First-principles data

bare Mo(110) surface, C atom (bonded to 2 H, N and C; one of 4 alike) of intact adsorbed Zr(NEtMe)4, adsorption density 0.65 nm⁻²
functional: r²SCAN ΔSCF on r²SCAN+rVV10 geometries
remark: not checked against measurements
core-level C 1s binding-energy shift (relative to C bonded to 2 H, N and C in gaseous Zr(NEtMe)4, after adding the adsorbate-free surface's work function): -0.53 eV
initial-state part of the C 1s shift (relative to C bonded to 2 H, N and C in gaseous Zr(NEtMe)4, after adding the adsorbate-free surface's work function): 1.93 eV
final-state (screening) part of the C 1s shift (relative to C bonded to 2 H, N and C in gaseous Zr(NEtMe)4, after adding the adsorbate-free surface's work function): -2.46 eV